{"formula": "TaTi3CN", "sg": "Imm2, No. 44", "xc": "DFT (r2SCAN)", "E_f [eV/atom]": -1.03}
{"formula": "Co5Ir", "sg": "C2/m, No. 12", "xc": "DFT (PBEsol)", "E_f [eV/atom]": 0.05}